optB88-vdW gives Mn2Fe3 [Fmmm] a mean density of states in a window of roughly ±0.2 eV centred on E<sub>F</sub> of 1.268 states/eV per atom, a spin polarisation of the electronic states near the Fermi level of 49.02 % and a highest spin moment of any atom of 2.074 Bohr magnetons.